α-cristobalite SiO2(101) with 4.9 single Si-OH groups per nm², etch step (*O)2(*S)SiF + H2O(g) → (*O)(*S)SiF(OH) + *OH (H2O breaking the Si-O back bond; S in place of one of the site's O neighbours), 1.63 nm² surface cell | rev-vdW-DF2//r2SCAN+rVV10 (remark: not checked against measurements) | binding energy of the reactant on the surface before reaction (negative if bound) -0.60 eV | reaction energy from the separated reactants to the product 0.40 eV | reaction energy from the separated reactants to the product, at the best site found -0.11 eV
Si(110), with one H on each top Si atom, reaction Si-H* + SiMe3(NMe2) → Si-SiMe3* + HNMe2 (ligand exchange on a hydrogen-ended surface), 1.25 nm² surface cell | r2SCAN+rVV10 (remark: not checked against measurements) | pre-reaction adsorption energy, negative when bound -0.41 eV | E(separated products) − E(separated reactants) 0.37 eV | reaction energy from separated reactants to adsorbed products, before desorption 0.04 eV | desorption energy of the gaseous product 0.33 eV
β-Si3N4(0001) surface with 6.0 NH2/nm² and 6.0 NH/nm², reaction N-H* + GaMe3 → N-GaMe2* + CH4 (first ligand exchange), 1.50 nm² surface cell | r2SCAN+rVV10 (remark: not checked against measurements) | pre-reaction adsorption energy, negative when bound -1.08 eV | E(separated products) − E(separated reactants) -0.95 eV | reaction energy from separated reactants to adsorbed products, before desorption -1.11 eV | desorption energy of the gaseous product 0.17 eV
Cl/Si(001)-(2×1) with one subsurface Ge atom under the active site, reaction H(g) + Cl* → HCl(g) (abstraction by a radical) at a surface Si atom, 2.36 nm² surface cell | HSE06-D3(BJ)//r2SCAN+rVV10 (remark: not checked against measurements) | pre-reaction adsorption energy, negative when bound -0.02 eV | E(separated products) − E(separated reactants) -0.31 eV | reaction energy from separated reactants to adsorbed products, before desorption -0.55 eV | desorption energy of the gaseous product 0.24 eV